{"compound": "antifluorite Rh2P", "method": "RPBE", "remark": "not checked against measurements", "A_FS (sum of spin-up and spin-down) [Å⁻²]": 31.0, "Fermi velocity averaged over the Fermi surface [×10⁵ m/s]": 8.40, "electronic density of states at the Fermi energy, N(E_F) [states/(eV atom)]": 0.335}
{"compound": "Pd-In compound Pd2In3", "space_group": "P-3m1, no. 164", "method": "HSE06", "remark": "not checked against measurements", "A_FS (sum of spin-up and spin-down) [Å⁻²]": 21.0, "Fermi velocity averaged over the Fermi surface [×10⁵ m/s]": 11.6, "electronic density of states at the Fermi energy, N(E_F) [states/(eV atom)]": 0.238}
{"compound": "B19 MoRh", "space_group": "Pmma", "method": "PBEsol", "remark": "not checked against measurements; the lattice has imaginary phonons at 295 K in one or more functionals", "A_FS (sum of spin-up and spin-down) [Å⁻²]": 48.4, "Fermi velocity averaged over the Fermi surface [×10⁵ m/s]": 6.26, "electronic density of states at the Fermi energy, N(E_F) [states/(eV atom)]": 0.734}
{"compound": "Li2PdAl", "space_group": "F-43m", "method": "RPBE", "remark": "not checked against measurements", "A_FS (sum of spin-up and spin-down) [Å⁻²]": 35.9, "Fermi velocity averaged over the Fermi surface [×10⁵ m/s]": 9.07, "electronic density of states at the Fermi energy, N(E_F) [states/(eV atom)]": 0.382}
{"compound": "ZrNi2Si2 (zirconium nickel silicide)", "space_group": "I4/mmm, no. 139", "method": "RPBE", "remark": "not checked against measurements", "A_FS (sum of spin-up and spin-down) [Å⁻²]": 30.8, "Fermi velocity averaged over the Fermi surface [×10⁵ m/s]": 5.17, "electronic density of states at the Fermi energy, N(E_F) [states/(eV atom)]": 0.567}
{"compound": "CrB-type NiB", "method": "LAK", "remark": "not checked against measurements", "A_FS (sum of spin-up and spin-down) [Å⁻²]": 27.9, "Fermi velocity averaged over the Fermi surface [×10⁵ m/s]": 5.81, "electronic density of states at the Fermi energy, N(E_F) [states/(eV atom)]": 0.253}
{"compound": "hexagonal WC", "space_group": "P-6m2, no. 187", "method": "PBEsol", "remark": "not checked against measurements", "A_FS (sum of spin-up and spin-down) [Å⁻²]": 12.4, "Fermi velocity averaged over the Fermi surface [×10⁵ m/s]": 5.58, "electronic density of states at the Fermi energy, N(E_F) [states/(eV atom)]": 0.150}
{"compound": "MgAlSi", "space_group": "Pnma", "method": "PBEsol", "remark": "not checked against measurements", "A_FS (sum of spin-up and spin-down) [Å⁻²]": 22.3, "Fermi velocity averaged over the Fermi surface [×10⁵ m/s]": 9.35, "electronic density of states at the Fermi energy, N(E_F) [states/(eV atom)]": 0.286}
{"compound": "C54 TiGe2", "system": "a < b < c axis setting", "method": "HSE06", "remark": "not checked against measurements", "A_FS (sum of spin-up and spin-down) [Å⁻²]": 20.9, "Fermi velocity averaged over the Fermi surface [×10⁵ m/s]": 8.85, "electronic density of states at the Fermi energy, N(E_F) [states/(eV atom)]": 0.253}
{"compound": "Li", "space_group": "Fm-3m, no. 225", "method": "HSE06", "remark": "not checked against measurements", "A_FS (sum of spin-up and spin-down) [Å⁻²]": 31.8, "Fermi velocity averaged over the Fermi surface [×10⁵ m/s]": 10.1, "electronic density of states at the Fermi energy, N(E_F) [states/(eV atom)]": 0.432}
{"compound": "ScNi2In", "space_group": "Fm-3m", "method": "r2SCAN", "remark": "not checked against measurements", "A_FS (sum of spin-up and spin-down) [Å⁻²]": 33.3, "Fermi velocity averaged over the Fermi surface [×10⁵ m/s]": 5.41, "electronic density of states at the Fermi energy, N(E_F) [states/(eV atom)]": 0.585}
{"compound": "Cu2HfIn", "space_group": "Fm-3m", "method": "TASK", "remark": "not checked against measurements", "A_FS (sum of spin-up and spin-down) [Å⁻²]": 24.2, "Fermi velocity averaged over the Fermi surface [×10⁵ m/s]": 8.62, "electronic density of states at the Fermi energy, N(E_F) [states/(eV atom)]": 0.279}
{"compound": "W2N (tungsten nitride)", "space_group": "I41/amd, no. 141", "method": "r2SCAN + spin-orbit coupling", "remark": "not checked against measurements; the lattice has imaginary phonons at 295 K in one or more functionals", "A_FS (sum of spin-up and spin-down) [Å⁻²]": 33.3, "Fermi velocity averaged over the Fermi surface [×10⁵ m/s]": 5.05, "electronic density of states at the Fermi energy, N(E_F) [states/(eV atom)]": 0.530}
{"compound": "beta1-AlCu3", "space_group": "Fm-3m, no. 225", "method": "r2SCAN + spin-orbit coupling", "remark": "not checked against measurements; the lattice has imaginary phonons at 295 K in one or more functionals", "A_FS (sum of spin-up and spin-down) [Å⁻²]": 42.6, "Fermi velocity averaged over the Fermi surface [×10⁵ m/s]": 12.5, "electronic density of states at the Fermi energy, N(E_F) [states/(eV atom)]": 0.256}
{"compound": "Zr-Au compound ZrAu3", "space_group": "Pmmn, no. 59", "system": "in the setting with a < b", "method": "r2SCAN", "remark": "not checked against measurements", "A_FS (sum of spin-up and spin-down) [Å⁻²]": 22.0, "Fermi velocity averaged over the Fermi surface [×10⁵ m/s]": 5.57, "electronic density of states at the Fermi energy, N(E_F) [states/(eV atom)]": 0.481}
{"compound": "CsCl-type GaRu", "method": "r2SCAN + spin-orbit coupling", "remark": "not checked against measurements", "A_FS (sum of spin-up and spin-down) [Å⁻²]": 51.5, "Fermi velocity averaged over the Fermi surface [×10⁵ m/s]": 6.81, "electronic density of states at the Fermi energy, N(E_F) [states/(eV atom)]": 0.870}